Task: estimate the RPBE//rev-vdW-DF2 result for atomic hydrogen adsorbed on molybdenum (321) with NH preadsorbed at 14.4 per nm² (supercell area of 1.11 nm²) (remark: the same calculation in rev-vdW-DF2 missed its lab check on clean surfaces; the search may have missed a lower arrangement of the layer).
Answer: ΔEf (vs. H2(g)) -0.63 eV and adsorption energy difference from the bare surface (positive if weaker) 0.06 eV

Q: What does r2SCAN ΔSCF on r2SCAN+rVV10 geometries give for a surface Hf atom (bonded to 6 O, and to Cl of the adsorbate; 1.3 Å below the adsorbate-free surface's top heavy atom; one of 4 alike) beside reacted SiMeCl3 (split into CH3Cl2Si (on Hf and O) and Cl (on Hf)) on bare monoclinic-phase HfO2 (-111) substrate (adsorbate coverage of 0.76 per nm²) (remark: its lab check passed, but had no case like this; other products may be lower; less sure for a transition metal in a compound)?
A: The Hf 4f7/2 core-level shift with respect to the substrate line is 0.14 eV, the initial-state contribution to the Hf 4f7/2 core-level shift relative to the substrate peak is 0.11 eV and the final-state (screening) contribution to the Hf 4f7/2 binding energy shift from the substrate line is 0.03 eV.

Task: estimate the PBEsol + defect scattering theory result for a pair made of the N interstitial and an Al vacancy in Al2Sc (space group Fd-3m) (remark: not checked against measurements).
Answer: residual resistivity per atomic percent in the dilute limit 39.2 μΩ cm per at.%

Task: estimate the PBEsol ΔSCF on r2SCAN geometries result for a pair made of C substituting for O and Hf substituting for Al in α-aluminium oxide (charge -1, atom: Al with 1 C at 1.85 Å and 5 O at 1.88 to 2.07 Å, 1.9 Å from the defect) (remark: such values missed their lab check, which had only other elements).
Answer: Al 2p core-level shift relative to the perfect crystal -1.58 eV

Q: What does RPBE//r2SCAN+rVV10 give for the ligand transfer F* + BCl3 → Cl* + BFCl2, which hands Cl to a top Sn atom (originally bonded to 6 F; already with 1 Cl in place of as many F) on SnF4 (001) (1.65 nm² supercell) (remark: not checked against measurements; the product has a lower form)?
A: The energy of reaction between the separated reactants and the separated products is 0.48 eV and the product desorption energy is -0.34 eV.

Task: estimate the DFT-r2SCAN result for Hf at the (11-21)[1-100] symmetric tilt grain boundary in hcp Ru (one solute atom per 0.84 nm²) (remark: only its sign was checked against measurements; the host has moments that may be an artifact).
Answer: change in ideal work of separation per segregant atom, Rice-Wang thermodynamic model, segregant remaining at its as-fractured site (negative if embrittling) -0.61 eV and ΔW_sep (solute at its as-cleaved surface site) -0.12 J/m^2

Q: What does DFT-r2SCAN give for a Zn atom (bonded to 4 O; 2.74 Å from the defect) at interstitial H (charge -1; as a hydroxyl; nearest metals Zn at 2.4 Å, Zn at 2.5 Å, Zn at 2.7 Å, Zn at 2.8 Å and Zn at 2.8 Å) in amorphous In-Zn-O with In:Zn = 1:5 (remark: such values missed their lab check; a learned potential made the glass; it may ionize in a larger cell; metals trap two of the electrons, and in HSE06 such forms are almost never as stable as charge +1)?
A: The ⁶⁷Zn quadrupole coupling constant (C_Q) is -25.1 MHz and the EFG asymmetry parameter η is 0.53.

Task: estimate the r2SCAN+rVV10 result for Ruddlesden-Popper-type Sr5Ti4O13 in which Sr is partly replaced by La and Na (1 and 1, respectively, per 2 formula units) (most stable ordering found, fully relaxed to zero stress, space group P1, a ≤ b in the undistorted Ruddlesden-Popper cell) (remark: not checked against measurements; functionals disagree on whether it's polar; includes local shifts around the defects).
Answer: average polar displacement of Ti along a 0.000 Å, average polar shift of Ti in the b direction 0.000 Å and average polar shift of Ti in the c direction 0.049 Å

Q: What does optB88-vdW//rev-vdW-DF2 give for the reaction Hf(N(CH3)2)(Cp)* → Hf(Cp)* + N(CH3)2* on Hf/N-terminated HfN(100) (remark: this method puts whole depositions too far uphill)?
A: The energy change of the surface reaction, each species adsorbed on its own is 1.13 eV.

Q: What does rev-vdW-DF2 give for the band of the O-H stretch of hydrogen-bonded OH bonded to Si (the lower in wavenumber of 2 such; 2 modes per cell) at the reacting site after the step O-H* + Si(nPr)(OMe)3 → O-Si(OMe)3* + C3H8 on amorphous SiO2 surface carrying 4.1 × 10¹⁴ OH/cm² (1.5 nm² surface cell) (remark: such values missed their lab check in r2SCAN+rVV10; one small patch, and a learned potential made the glass; the product may have lower forms)?
A: The intensity-weighted ⟨ν̃_harm⟩ is 3224 cm^-1.

Task: estimate the r2SCAN + T-matrix and Boltzmann transport result for W on Ga's site in beta-Ga2O3 (space group C2/m) (octahedral Ga site, charge +2, 1 unpaired electron, no free-carrier scattering, 1e20 defects/cm³) (remark: this method missed its lab check on dopants that give free carriers; the defect's scattering is probably a little low; leaves out scattering by the defect's spin or reorientation; the longest shear waves are probably too slow).
Answer: average phonon-defect scattering rate at 1 THz due to force-constant changes only 0.24 ns⁻¹

Task: estimate the collision-limit rate theory on ωB97M-V//ωB97X-D3(BJ) result for the gas-phase protolysis Sc(NH2)Br2 + NH3 → Sc(NH2)2Br + HBr (remark: this method missed its lab check on rates; no saddle was found, and the real rate may be far lower; the pair may be trapped as a complex).
Answer: log10 of an upper bound on the fraction of collisions that lead to reaction at 100 °C in the high-pressure limit -14.9, log10 of an upper bound on the fraction of collisions that lead to reaction at 200 °C in the high-pressure limit -11.7, log10 of an upper bound on the fraction of collisions that lead to reaction at 300 °C in the high-pressure limit -9.6 and log10 of an upper bound on the fraction of collisions that lead to reaction at 400 °C in the high-pressure limit -8.1

Q: What does HSE06 on r2SCAN geometries give for an O atom (bonded to 2 Ga and 1 Zn at 1.81 to 1.95 Å) in amorphous phase of In-Ga-Zn-O with 1:4:1 cation stoichiometry (quenched structure 8, no defects) (remark: such values missed their lab check; a learned potential made the glass)?
A: The C_Q(¹⁷O) is 4.07 MHz.

Q: What does transition-state theory on r2SCAN+rVV10 with PBEsol's prefactor give for a single O adatom on Ir(110) (remark: this method missed its lab check on barriers; the program warned about an electronic state; the slab's magnetism may be an artefact)?
A: The adatom hop rate per path along the second-easiest diffusion direction at 25 °C is 2e-07 s⁻¹, the adatom hop rate per path along the second-easiest diffusion direction at 100 °C is 0.0019 s⁻¹, the adatom hop rate per path along the second-easiest diffusion direction at 250 °C is 66 s⁻¹ and the adatom hop rate per path along the second-easiest diffusion direction at 400 °C is 22000 s⁻¹.

Task: estimate the DFT-r2SCAN result for a pair made of C substituting for N and O substituting for N in c-boron nitride (charge +1, C1 but nearly Cs symmetry, atom: the defect's C, with 4 B as neighbours).
Answer: Einstein wavenumber ν̃_E in the stiffest direction with the remaining atoms held fixed 993 cm^-1, Einstein wavenumber along the intermediate principal axis (all other atoms fixed) 883 cm^-1, lowest principal Einstein frequency of the atom with the rest of the lattice held fixed 761 cm^-1 and Einstein wavenumber ν̃_E in the stiffest direction with the remaining atoms held fixed (supercell of 96 sites, one k-point) 978 cm^-1

Task: estimate the r2SCAN with a full core hole result for an O atom (of a hydroxyl; neighbours Zn at 1.91 Å (which has 4 O), Zn at 2.01 Å (4 O), Zn at 2.09 Å (5 O); H at 0.993 Å; 0.99 Å from the defect) at interstitial H (charge +1; as a hydroxyl; nearest metals Ga at 2.3 Å, Zn at 2.4 Å, Zn at 2.4 Å, Ga at 2.7 Å and Zn at 2.7 Å) in amorphous phase of In-Ga-Zn-O with 1:3:2 cation stoichiometry (remark: such values missed their lab check; a learned potential made the glass).
Answer: shift in the O K-edge absorption threshold with respect to the same atom without the defect 1.55 eV and ΔE_centroid (O K-edge XAS, relative to the same atom without the defect) 0.96 eV

Q: What does DFT-HSE06 give for Co substituting for Ti in anatase titanium(IV) oxide (charge +2, spin 3/2, about C1 symmetry, nucleus: O with 3 Ti at 1.91 to 2.00 Å, 4.21 Å from the atom with the most spin, mean of 2 alike) (remark: a lower, rearranged state exists)?
A: The ¹⁷O principal hyperfine coupling constant (smallest in magnitude) is -0.48 MHz, the principal component of A(¹⁷O) with the second-largest magnitude is -0.52 MHz, the largest-magnitude principal value of the ¹⁷O hyperfine tensor is -6.01 MHz and the core-polarization contribution to the ¹⁷O isotropic hyperfine coupling constant is 1.43 MHz.

Task: estimate the r2SCAN+rVV10 result for the reaction W(CO)6 → W(CO)5* + CO* (dissociative adsorption) on Nb(110) surface, no adsorbates or surface termination groups (1.23 nm² supercell) (remark: the saddle covers only a later part of the step; the saddle may be that of another motion).
Answer: ZPE contribution to the surface reaction barrier Ea, referenced to the adsorbed reactant -0.08 eV and zero-point energy correction to the transition-state energy relative to the separated reactants -0.17 eV

Task: estimate the DFT-r2SCAN result for a pair made of N substituting for O and Ti substituting for Hf in HfZrO4 (hafnium zirconate) (space group Pc) (polar orthorhombic polymorph, (001) planes occupied alternately by hafnium and zirconium, defect of net charge +3 at the oxygen position 2.04 to 2.13 Å from 2 Hf and 2.17 Å from 1 Zr) (remark: such values missed their lab check).
Answer: ΔEB(O 1s) w.r.t. perfect bulk (initial-state approx., 1 atom, 4.8 Å from defect center) 0.62 eV

Task: estimate the HSE06-D3(BJ)//r2SCAN+rVV10 result for the reaction NiCl2(NH3)* + 2 H* (on O) → Ni vacancy holding 2 H + NiCl2(NH3)(g) at a top Ni atom (originally bonded to 5 O) on bare NiO(100) surface (1.38 nm² supercell) (remark: not checked against measurements).
Answer: etch product desorption energy 2.97 eV

Q: What does transition-state theory on HSE06-D3(BJ)//r2SCAN+rVV10 give for the reaction F* + H* → HF(g) (recombinative desorption) at two bonded surface atoms (Ge-F and Sn-H) on otherwise H-covered Ge(110) (1.36 nm² cell) (remark: r2SCAN+rVV10 missed its lab check on barriers)?
A: The log10 k (k in s⁻¹) at 300 °C is -4.4, the log10 k (k in s⁻¹) at 400 °C is -1.8 and the log10 k (k in s⁻¹) at 500 °C is 0.1.

Q: What does r2SCAN-D4//ωB97X-D3(BJ) give for the gas-phase dissociative ionization e⁻ + VCl3(NHtBu) → VCl2(NHtBu)⁺ + Cl + 2 e⁻ (remark: not checked against measurements)?
A: The thermochemical threshold Eth(0 K) is 11.26 eV.

Q: What does r2SCAN on r2SCAN+rVV10 geometries give for reacted SiH2I2 (split into H2ISi (on Ga and N) and I (on Ga)) on bare GaN(10-10) (coverage 1.01 per nm²) (remark: other products may be lower)?
A: The vacuum level (VL) shift due to the adsorbate, referenced to the adsorbate-free surface is 0.00 eV.

Q: What does DFT-r2SCAN give for bulk CdTe (F-43m) in which 1.56% of the cadmium sites are occupied by sodium (impurity density 2.3×10²⁰ cm⁻³) (neutral dopant superlattice, r2SCAN+rVV10 cell parameters of the undoped host) (remark: not checked against measurements)?
A: The average relative change in lattice parameter for an unconstrained cell is 0.043 %, the lattice strain Δa/a0 normalised by the number of dopant atoms per unit volume is 1.89 Å³ and the calculated Eg(strained) − Eg(unstrained) for the dopant-induced lattice strain alone is -0.004 eV.